Within DFT-HSE06, Zn₆Ge₃Se₅S₇ (P222₁, #17) is found to have a calculated band-gap energy of 2.48 eV. CoNiP (P4/nmm) was studied in r²SCAN, from the Fermi surface, where its mean intraband plasma frequency equals 2.87 eV. Within DFT-r2SCAN, Co₂Ni₂Be₃Ge (R-3m, #166) is found to have an E_form of -0.30 eV atom⁻¹. Within DFT-HSE06, In4Te4SeS (Pc) is found to have a calculated min. direct gap of 1.80 eV and a calculated fundamental gap including spin–orbit effects of 1.62 eV. Within DFT-r2SCAN, BaEuSiO₄ (Pnma, #62) (remark: the magnetic order is undecided) is found to have a largest atomic magnetic moment of 6.74 Bohr magnetons, a magnetisation μ0M of 0.75 T and a min(E_non-FM) − EFM of 1 meV per magnetic atom. Within rev-vdW-DF2, Sr₂OsN₃ (Immm, #71) is found to have a volume of 16.0 A^3/atom. LiZn₂Cl₅ (P2₁, #4) was studied in r²SCAN+rVV10, where its calculated min. direct gap equals 4.63 eV. Within DFT (LDA), Al(SCN)S (P21/m) is found to have a total magnetic moment per atom of 0.00 μB/atom. ThIrSi (Pnma) was studied in DFT-r2SCAN, where its crystal density equals 12.90 g/cm^3, its energy relative to competing phases equals 106 meV atom⁻¹, its cohesive energy equals 6.91 eV atom⁻¹ and its DOS(EF) equals 0.40 per eV per atom. Within DFT-r2SCAN, Ni₃BeB₄ (Pmm2, #25) is found to have a volume of 7.8 A^3/atom. Within DFT-PBEsol, copper(II) sulfide (CuS) (Amm2, #38) is found to have a room-temperature resistivity of 31.5 uOhm cm. Zn₂F₅ (Cmmm, #65) was studied in DFT-PBEsol, where its total magnetic moment per atom equals 0.00 μB/atom.